DFT results

GFN1-xTB (tight binding) predicts that NbPtS<sub>2</sub>Se<sub>2</sub> (No. 156) (remark: doubtful: it relaxed to a cell whose proportions differ from the given one's by over 8%) has a density of states within about 0.2 eV of the Fermi level of 1.393 states/eV per atom.

PBEsol gives Ba3ZrTi2O9 (P4mm) (+0.75% biaxial strain in the (001) plane) a volume of 13 Å³/atom.

LDA gives Mg<sub>4</sub>GeSiO<sub>8</sub> (No. 156) ((0001) in-plane biaxial strain of +1.5%) a calculated smallest direct gap of 3.843 eV.

PBE predicts that FeKSSe (No. 9) ((001) in-plane biaxial strain of +1.2%) (remark: not the ground state) has a longest distance from Se to its first shell of neighbours of 2.343 Å and a strain normal to the (001) plane of -0.450 %.